Computed values

m-HfO2, Nb-vacancy pair (Nb_{Hf}–V_{O}), at the O site with 4 Hf neighbors (average distance 2.20 Å), spin moment 2 μB in the -1 charge state and 1 μB in the -2 charge state | DD-r²SCAN | configuration coordinate displacement ΔQ for the -1/-2 transition: 2.43 amu^½ Å | maximum ionic displacement between the -1 and -2 charge states: 0.16 Å